First-principles data

Calculations on cleavage of SiH₃Cl* into SiH₂Cl* + H* on a NbSi₂(101̄2) slab terminated by Si and pre-covered by 7.8 CH₃O per nm² (1.53 nm² cell) with harmonic transition-state theory on optB88-vdW//rev-vdW-DF2 (remark: the same calculation in rev-vdW-DF2 missed its lab check on clean surfaces' barriers; the surface itself rearranges; an adsorbed state may be short-lived; it may split as it lands; the layer rearranges into a higher form than its reference, and a lower one may exist; the barrier may be far too high, as the top wasn't joined to the reactant; no saddle, as the path falls straight to the products) yield a log10 of the forward rate constant in s⁻¹ at 200 °C of 0.5, a log10 of the forward rate constant in s⁻¹ at 300 °C of 2.2 and a log10 of the forward rate constant in s⁻¹ at 400 °C of 3.4.

Calculations on the band of the Hf-O stretch of OH bonded to Hf (mixed with the bend of OH bonded to Hf; one mode per cell) at the reacting site after the step Hf-O-H* + SiMe3(NMe2) → Hf-O-SiMe3* + HNMe2 (earlier: HfCl4 binds at O-H and loses Cl as HCl, then H2O replaces the grafted group's Cl with OH, releasing HCl (three times)) on α-cristobalite SiO2(101) with 4.9 single silanols per nm² (1.6 nm² cell) with DFT (PBEsol) (remark: not checked against measurements; another conformer than in r2SCAN+rVV10; a dipole slope is far from the other methods'; the product may have lower forms; rough, from few k-points) yield an IR band intensity per simulation cell (sum over both field directions parallel to the surface) of 130 km/mol.

Calculations on the elementary step SiH₃CH₃(ads) → SiH₂CH₃(ads) + H(ads) on NiSi(111) terminated by both Ni and Si, at a 1-dimethylamino-2-propoxide precoverage of 1.9 nm⁻² (1.54 nm² cell, dmap: 1-dimethylamino-2-propoxide) with harmonic transition-state theory on optB88-vdW//rev-vdW-DF2 (remark: the same calculation in rev-vdW-DF2 missed its lab check on clean surfaces' barriers; an adsorbed state may be short-lived; the layer has a lower arrangement that the search missed; the saddle has no imaginary mode on a rigid slab; the barrier may be too low, as DFT didn't follow the whole path) yield a log10 of the forward rate constant in s⁻¹ at 200 °C of 10.3, a log10 of the forward rate constant in s⁻¹ at 300 °C of 10.4 and a log10 of the forward rate constant in s⁻¹ at 400 °C of 10.5.

With HSE06-D3(BJ)//r²SCAN+rVV10, we obtain for the etch step *TiCl2 + HF(g) → *TiCl2-F + H (on 1 O), where F is shared with Ti (HF splitting its H-F bond) on rutile TiO₂(110) after chlorination to a terminal Cl density of 2.6/nm² and a bridging Cl density of 2.6/nm² (at a site where one Ti atom starts bonded to O at 1.83, O at 1.84, O at 1.96, O at 2.01, Cl at 2.47, Cl at 2.50 Å, 1.15 nm² cell) (remark: not checked against measurements; includes the strain of a crowded layer; sensitive to the slab's thickness) an E_ads before reaction (negative = bound) of -0.86 eV.

Calculations on a neutral Mg atom on Ga's site in H-passivated GaP(001) with a 2×2 reconstruction (one H on each dimer, 1.18 nm² cell) with RPBE//r²SCAN+rVV10 (remark: r2SCAN+rVV10 missed its lab check) yield a segregation energy from the tenth atomic layer to the second atomic layer (negative if favourable) of -0.47 eV, a segregation energy from the tenth atomic layer to the fourth atomic layer (negative if favourable) of -0.42 eV, a segregation energy from the tenth atomic layer to the sixth atomic layer (negative if favourable) of -0.02 eV and a segregation energy from the tenth atomic layer to the eighth atomic layer (negative if favourable) of -0.07 eV.

Calculations on an In atom (bonded to 6 O; 3.78 Å from the defect) at an O vacancy (charge 0; the missing O was bonded to 1 Ga and 3 Zn; nearest metals Ga at 1.6 Å, Zn at 1.7 Å, Zn at 1.9 Å, Zn at 2.4 Å and Zn at 3.4 Å) in amorphous In-Ga-Zn oxide (In:Ga:Zn = 2:1:3) with LAK on r²SCAN geometries (remark: such values missed their lab check, which had only other elements; a learned potential made the glass) yield a ¹¹⁵In C_Q of -321 MHz.

With r²SCAN with semicore states, we obtain for an O atom (bonded to 1 Ga and 3 Zn at 1.88 to 2.10 Å) in non-crystalline Ga-Zn oxide of metal composition Ga:Zn = 1:1 (defect-free, quenched sample 4) (remark: such values missed their lab check; a learned potential made the glass) a ¹⁷O quadrupole coupling C_Q (eQV_zz/h) of 1.99 MHz.

With r²SCAN ΔSCF on r²SCAN+rVV10 geometries, we obtain for a C atom (in C3H9Si; bonded to 3 H and Si, and to Cu of the surface) of reacted SiMe3Cl (split into C3H9Si (on Cu and O) and Cl (on Cu)) on bare Cu₂O (111) substrate (coverage 0.81 per nm²) (remark: not checked against measurements; another termination may be more stable; the surface is metastable, as it has a lower form; includes a rearrangement of the slab; other products may be lower) a C 1s core-level shift with respect to C bound to 3 H and Si in gaseous trimethylchlorosilane of -0.45 eV, an initial-state part of the C 1s shift relative to C bonded to 3 H and Si in gaseous SiMe3Cl of 1.61 eV and a final-state effect in the C 1s core-level binding energy shift with respect to C coordinated to 3 H and Si in gas-phase TMCS of -2.06 eV.